First-principles data

crystal  system  functional  remark  minimum bond distance r_min(Si–Ni) [Å]  distance from Si to its farthest bonded Ni neighbor [Å]  surface–adsorbate Si–O bond length [Å]
clean NiSi(010) slab (Miller indices referred to the Pnma cell with b shortest)  surface Si atom (bonded to 4 Ni, and to O of the adsorbate; level with the adsorbate-free surface's top heavy atom) beside reacted N2O (split into N2 (on Ni) and O (on Si)), θ = 0.89 nm⁻²  r2SCAN+rVV10  the thin slab distorts; the surface is metastable, as it has a lower form; other products may be lower  2.29  2.53  1.70